Simulation summary

compound, symmetry, method, atomic volume [Å³/atom]
TcGaGe, I4/mmm, r2SCAN, 16.0